DFT results

- Ta2Ru (Cmcm), neutral ruthenium antisite on the tantalum site (next to 6 Ru and 8 Ta), 36-atom cell: hybrid DFT (HSE06) average DOS within approximately ±0.4 eV of the Fermi level 0.469 states/eV per atom